tantalum at the Σ5 (210)[001] symmetric tilt grain boundary in bcc tungsten, areal solute density 1/0.90 nm⁻² by DFT (r2SCAN) (remark: this method missed its lab check) -> E_seg at the most favorable segregation site, relative to a substitutional site in bulk W (negative if bound) -0.34 eV